First-principles data

Compound	Symmetry	Case	Theory	Remark	Result
4H-silicon carbide	P6_3mc, #186	O_C defect, quasi-cubic (k) C site, total magnetic moment 1 μB for q = +1 and 0 μB for q = 0, metastable configuration for q = +1	HISS	such values missed their lab check	lattice relaxation energy in charge state +1, starting from the relaxed structure of charge state 0 1.66 eV; Huang–Rhys factor for lattice relaxation after the charge-state change 0 → +1, evaluated in charge state +1 42; effective phonon energy at charge +1, +1/0 configuration coordinate 39 meV; lattice relaxation energy in charge state 0, starting from the relaxed structure of charge state +1 0.60 eV; Huang–Rhys factor for lattice relaxation after the charge-state change +1 → 0, evaluated in charge state 0 15; effective phonon energy at charge 0, +1/0 configuration coordinate 36 meV
aqueous cleavage of the In-O bond of In(OH)2(H2O)-OZn(OH)(H2O)2 (a cluster model of an oxide of In, Ga, Zn or Sn, such as IGZO or ITO) by HF	-	3 extra explicit H2O, [etchant] = 1 M, incoming ligand coordinates to the metal first	B3LYP-D4/C-PCM	this method missed its lab check; the metal has fewer neighbors than in many solids, so may react far more easily than its film; the metal may hold too few waters; ωB97M-V's barriers on metals are below measured ones; forms with a further bridge, which can be much lower, were left out	ΔG at 25 °C from the lower to the upper of the two points defining the ωB97M-V barrier 30.0 kJ mol⁻¹
polar orthorhombic (Pca21) ZrO2 with Ga on 6.25% of the cation sites and compensating vacancies on 1.56% of the O sites	-	(001) film at -1% biaxial strain, one quasi-random Zr30Ga2O63 cell, single domain, axis 1 the long one and 3 along the polarization as counted from fluorite	PBEsol	not checked against measurements	stress-form piezoelectric constant (e33) -0.76 C m⁻²; stress-form piezoelectric constant (e31) -0.29 C m⁻²; stress-form piezoelectric constant (e32) -1.80 C m⁻²; stress-form piezoelectric constant (e15) -0.04 C m⁻²; stress-form piezoelectric constant (e24) 1.09 C m⁻²
CO-precovered Rh(111) (6.0 CO per nm²) with adsorbed CH2C(O)CHC(CH2)O	-	surface cell area 1.01 nm²	RPBE//rev-vdW-DF2	the same calculation in rev-vdW-DF2 missed its lab check on clean surfaces	energy of formation from CH4(g), H2O(g) and H2(g) 8.15 eV; ΔΔE_ads vs. clean surface (positive = weaker binding) 1.02 eV
amorphous H12Si108 (a-Si:H, 10 at.% H)	-	reaction Si-Si + H2 → Si-H + H-Si of one molecule with one Si-Si bond, one Si–Si bond (2.34 Å) chosen for a low-lying TS, with 4 Si around the attacked atom and 4 Si around the leaving atom, whose other bonds lie at 93°, 104° and 139° to it	r2SCAN+rVV10	a learned potential made the glass; some cells of the glass have a lower form	ZPE correction to the energy of the reactant complex (relative to the isolated molecule and pristine glass) 0.09 eV; change in zero-point energy on reaction (from the free molecule and the empty glass) 0.14 eV
amorphous mixed oxide of indium, gallium and zinc in the atomic proportions 1:3:2	-	O atom (bonded to 2 In and 2 Zn at 1.95 to 2.19 Å), quenched sample no. 3, free of defects	r2SCAN with semicore states	such values missed their lab check; a learned potential made the glass; the sign means little, as η is near 1	¹⁷O quadrupolar coupling constant C_Q 1.76 MHz
non-crystalline ZrO2	-	one H2 molecule, TS geometry at one supercell's bottleneck, ringed by 4 Zr and 4 O atoms and centred 0.64 Å from the nearest atom of the empty host, with a closest H–O contact of 1.90 Å	r2SCAN+rVV10	a learned potential made the glass; bonds of the glass change; for the intact gas, which may also react with the glass	atoms-in-molecules (AIM) net molecular charge -0.04 e; molecular bond distance d_mol 0.766 angstrom; maximum host-atom displacement 1.69 angstrom; distortion energy of the glass matrix 1.29 eV
reaction of HF(aq) with the low-k SiOCH model cluster SiF3-CH3 that cleaves the Si–C bond	-	1 further explicit water, etchant at 1 mol/L, associative path	ωB97M-V/SMD//B3LYP-D4	this method missed its lab check; the change with temperature is unreliable	overall free-energy barrier ΔG‡ (80 °C, largest climb from the reactants or any earlier minimum) 154.5 kJ mol⁻¹; log10 k (Eyring, per bond, k in s⁻¹, 80 °C, 1 M etchant) -10.0
Cu_4 cluster on OH/H-terminated Si(100)-(2×1) (one OH and one H per dimer, all OH on the same side of the dimer row)	-	lowest-lying isomer found, unreacted with the support	PBEsol	the same calculation in r2SCAN+rVV10 missed its lab check; an atom lies within the surface; may include a change of the surface itself; includes the cost of raising sunken adatoms to the surface; rests on an intact structure that is metastable against reacting with the surface	energy released per atom when isolated adatoms aggregate into the cluster (positive if exothermic) 0.34 eV; ΔE for detaching one adatom to infinite separation on the surface 0.70 eV
AlHI(a) → AlI(a) + H(a) on RhAl(110)-Al/Rh	-	-	harmonic transition-state theory on r2SCAN+rVV10//rev-vdW-DF2	the same calculation in rev-vdW-DF2 missed its lab check on barriers; a bond is so stretched that an adsorbate may be little more than its pieces	log10 of the forward rate constant in s⁻¹ at 200 °C 13.0; log10 of the forward rate constant in s⁻¹ at 300 °C 13.0; log10 of the forward rate constant in s⁻¹ at 400 °C 13.0
molybdenum disilicide	I4/mmm, #139	C11b crystal stretched along [100] under a constant background P = −2 GPa, stress and strain given as increments from the hydrostatic state, all other stress increments relaxed to zero	r2SCAN	past the first instability in r2SCAN	interatomic distance for the most elongated Si–Si neighbor pair under 15% tensile strain 2.764 angstrom; interatomic distance for the most elongated Si–Si neighbor pair under 16.6% tensile strain 2.778 angstrom; interatomic distance for the most elongated Si–Si neighbor pair under 17.5% tensile strain 2.786 angstrom; interatomic distance for the most elongated Si–Si neighbor pair under 18.1% tensile strain 2.791 angstrom; interatomic distance for the most elongated Si–Si neighbor pair under 18.8% tensile strain 2.795 angstrom; interatomic distance for the most elongated Si–Si neighbor pair under 20% tensile strain 2.802 angstrom
gallium(III) nitride	-	Li_Ga defect, charge +1, spin 3/2, about Cs symmetry, nucleus: N with 3 Ga at 1.95 Å and 1 Li at 2.20 Å, with the most spin, mean of 3 alike	r2SCAN on HSE06 geometries	a lower, rearranged state exists; the ground state is unsure; in a test radical the isotropic part was over 25% off the all-electron value	¹⁴N isotropic hyperfine coupling constant 12.3 MHz; dipolar hyperfine coupling T of ¹⁴N (A∥ = A_iso + 2T) 8.44 MHz
amorphous mixed oxide of indium, gallium and zinc in the atomic proportions 2:2:1	-	Ga atom (bonded to 4 O; 2.68 Å from the defect) at interstitial H (charge -1; as H on metal; nearest metals In at 1.8 Å, In at 1.9 Å, Ga at 2.7 Å, Ga at 3.2 Å and In at 3.4 Å)	r2SCAN	not checked against measurements; a learned potential made the glass; usually not the lowest form at this charge; without the cell's charged background, about 0.2 eV higher per unit of positive charge; with the core hole its sign may differ	Ga 1s binding energy shift in the initial-state approximation, relative to the Ga mean in the pristine film -0.63 eV; defect-induced initial-state shift in the Ga 1s binding energy of the same atom -0.11 eV
pristine copper (111) surface	-	one impact of a neutral 25 eV Ne atom, normal incidence, aimed 0.1 Å from the topmost Cu atom, impact parameters 0.10 Å to top-layer Cu and 1.36 Å to Cu lying 2.1 Å below the top, slab temperature 0 K, depth measured from the topmost host atom (negative above it)	r2SCAN molecular dynamics	the pseudopotentials make the closest collision's repulsion too low; one trajectory, not a mean	kinetic energy carried by the projectile 0.8 fs into the trajectory 25.02 eV; kinetic energy carried by the projectile 5 fs into the trajectory 24.94 eV; kinetic energy carried by the projectile 9.3 fs into the trajectory 24.57 eV; kinetic energy carried by the projectile 13.6 fs into the trajectory 20.83 eV; kinetic energy carried by the projectile 18.5 fs into the trajectory 0.70 eV; kinetic energy carried by the projectile 23 fs into the trajectory 5.59 eV
initially bare Al(111), after adsorbing 29.0 F per nm²	-	0.83 nm² cell	RPBE//r2SCAN+rVV10	a rebuilt layer, which a real surface needn't reach; r2SCAN+rVV10 missed its lab check on level shifts	φ 3.84 eV; shift in work function (ΔΦ) caused by the surface modification -0.18 eV
wurtzite Al0.67Sc0.33N alloyed with Y at 8.33% of the cation sites	-	(0001) film, equibiaxial strain +2%, one SQS realization, cell contents Al28Sc16Y4N48	PBEsol	not checked against measurements	c-axis longitudinal speed of sound under open-circuit conditions 7.75 km/s
WF6 on amorphous SiO2 carrying OSiMe3 and OH at 2.1 and 2.1 per nm², respectively	-	associative (non-dissociative) adsorption at 0.69 nm⁻²	rev-vdW-DF2//r2SCAN+rVV10	not checked against measurements; distant slab atoms move, so it may depend on the cell's size; one small patch, and a learned potential made the glass; the surface is metastable, as it has a lower form	binding energy to the surface (negative if bound) -0.22 eV
Ti at the coincidence boundary between Ru (0001) and 3C-SiC (111) terminated by Si	-	substituting at the Ru site of greatest compression, areal density one solute per 0.76 nm², 4:3 cell matching, rotation angle 30°, SiC in-plane strains of 1.4% and 1.4%	r2SCAN	not checked against measurements; an idealized interface, with no sites tried inside the SiC	E_seg relative to a substitutional site in bulk Ru (negative if bound) -0.01 eV
the aqueous conversion of [Ni(C7H4O3)(H2O)4] (octahedral, triplet, ligand bound by 1 carboxyl O and 1 phenolic O) to [Ni(C7H5O3)(OH)(H2O)4] (octahedral, triplet, ligand bound by 1 carboxyl O, protonated at phenolic O)	-	balanced by liquid water; ligand, in any protonation state: salicylate	LC-ωPBE-D3(BJ)/SMD//B3LYP-D4 with no outer waters	not checked against measurements	standard Gibbs energy difference (products − reactants) at 25 °C 31.7 kJ mol⁻¹
aqueous Si-Ge scission with HF2⁻ as the etching species (SiH2F-GeH3 cluster for SiGe)	-	with 3 extra explicit water molecules and 1 M etchant, via an associative route	DLPNO-CCSD(T)/CBS//B3LYP-D4 plus ωB97M-V/SMD solvation	this method missed its lab check; the change with temperature is unreliable; ωB97M-V's barriers for Ge and SiGe are far above those from measured etch rates	log10 k (Eyring, per bond, k in s⁻¹, 80 °C, 1 M etchant) 4.4
aluminium phosphide	F-43m, #216	perfect 60° dislocation, Burgers vector 1/2⟨110⟩, line along ⟨110⟩, glide plane (111), core structure: glide set, with a 5/7 ring and a single period, dipole array with cores 19 Å apart	r2SCAN	not checked against measurements	shortest Al-P bond length at the Al core 2.29 angstrom; longest Al–P bond length in the Al dislocation core 2.55 angstrom; length of the Al-Al bond at the Al dislocation core 2.52 angstrom
Si–O bond cleavage in Si(OSiH3)F2-OSiH3 (a cluster model of SiO2) by HF in aqueous solution	-	plus 6 explicit H2O, etchant conc. 1 M, proceeding associatively on a path other than the lowest found	ωB97M-V/C-PCM//B3LYP-D4	this method missed its lab check	overall free-energy barrier ΔG‡ (25 °C, largest climb from the reactants or any earlier minimum) 52.3 kJ mol⁻¹
polar orthorhombic (Pca21) Hf0.5Zr0.5O2 with La on 6.25% of the cation sites and compensating vacancies on 1.56% of the O sites	-	fully relaxed, single Hf15Zr15La2O63 SQS	LDA	not checked against measurements	average ion-clamped dielectric constant ε∞ 5.29
Ir atom occupying an Pd site in amorphous Pd80Si20	-	mean across local environments, one per site	r2SCAN	this method missed its lab check; a learned potential made the glass; other atoms move most in some hops; some hops don't start from their lowest state; some hops differ from the host atom's; sites were chosen for an easy hop of the host's atom	vacancy-hop activation energy relative to Pd self-diffusion (migration barrier difference minus binding energy) 0.07 eV
Nb_4 on single-layer WSe2	-	most stable flat-lying geometry	r2SCAN+rVV10	-	shortest Nb-Nb internuclear distance in the cluster 2.35 angstrom; shortest distance to a surface Se atom 2.68 angstrom; net Bader charge of the cluster 0.86 e; μ_spin(cluster), Hirshfeld 1.7 μB; cluster–support adhesion energy, E_adh (gas-phase cluster fixed in the adsorbed geometry as reference, positive for binding) 2.98 eV
polar orthorhombic (Pca21) Hf0.5Zr0.5O2 with Sc on 6.25% of the cation sites and F on 3.12% of the anion sites	-	at zero stress, single quasirandom Hf15Zr15Sc2O62F2 supercell without domain walls, tensor axes: 1 long axis, 3 along P (P = 0 in fluorite)	r2SCAN+rVV10	not checked against measurements	stress-form piezoelectric constant (e33) -1.39 C m⁻²; stress-form piezoelectric constant (e31) -1.55 C m⁻²; stress-form piezoelectric constant (e32) -1.59 C m⁻²; stress-form piezoelectric constant (e15) -0.25 C m⁻²; stress-form piezoelectric constant (e24) 0.62 C m⁻²
clean (001)-oriented monoclinic HfO2 surface	-	surface Hf atom (bonded to 4 O, and to O of the adsorbate; 0.8 Å below the adsorbate-free surface's top heavy atom) beside reacted MeOH (split into CH3O (on Hf) and H (on O)), surface coverage 0.95 nm⁻²	HSE06 ΔSCF on r2SCAN+rVV10 geometries	its lab check passed, but had no case like this; the surface is metastable, as it has a lower form; other products may be lower; less sure for a transition metal in a compound	ΔBE(Hf 4f7/2) vs. the substrate peak -0.34 eV
InGaZnO4	P2/m	Ga on In's site, with its cations ordered, in its lowest form at each charge	DD-r2SCAN	not checked against measurements	Ω_rel at q = 0 -7.0 Å³; biaxial strain coefficient of the formation energy, (001) plane, tensile strain positive, charge state q = 0 176 meV/%; strain derivative of the defect formation energy under uniaxial tension along [100], charge state 0 52 meV/%
gaseous SrI	-	name: strontium monoiodide	B2GP-PLYP-D3(BJ)//ωB97X-D3(BJ)	not checked against measurements; probably a little low, as the bonds to iodine come out too short	first VDE of the corresponding monoanion 1.19 eV
Al-terminated Al3Ta(110) slab with one Zn atom substituted for Al in its uppermost atomic plane	-	-	r2SCAN+rVV10 on rescaled rev-vdW-DF2 geometries	the same calculation in rev-vdW-DF2 missed its lab check on pure metals	E_sub (Zn replacing Al, solid Zn and Al as references) 0.23 eV; energy of segregation from the corresponding site 5.3 Å deep to this site (negative if favorable) -0.23 eV
Ru	Fm-3m	In on Ru's site at the intrinsic stacking fault on (111)	r2SCAN (VASP)	-	Bader charge on In at the site closest to the fault plane 0.6 e; distance from In on the site closest to the fault plane to its nearest Ru neighbor 2.726 angstrom; distance of the In atom from its nominal position when occupying the site nearest the fault plane 0.08 angstrom; Bader charge on In in the bulk-like region far from the fault 0.6 e; d_min(In–Ru) far from the fault 2.768 angstrom; In off-site displacement (far from the fault plane) 0.00 angstrom
amorphous mixed oxide of indium, gallium and zinc in the atomic proportions 4:2:3	-	In atom (with a share of the trapped electrons; neighbours O at 2.11, 2.12, 2.17 and 2.20 Å; nearest metal Zn at 2.60 Å; 2.17 Å from the defect) at an O vacancy holding one H (charge -1; as H on metal; the missing O was bonded to 1 In, 1 Ga and 2 Zn; nearest metals Zn at 1.6 Å, In at 2.0 Å, In at 2.2 Å, Zn at 2.3 Å and Ga at 3.0 Å)	LAK ΔSCF on r2SCAN geometries	not checked against measurements; a learned potential made the glass; it may ionize in a larger cell; metals trap two of the electrons, and in HSE06 such forms are almost never as stable as charge +1; without the cell's charged background, about 0.2 eV higher per unit of positive charge	In 3d chemical shift in binding energy, referenced to the average of all In sites in the defect-free film -0.10 eV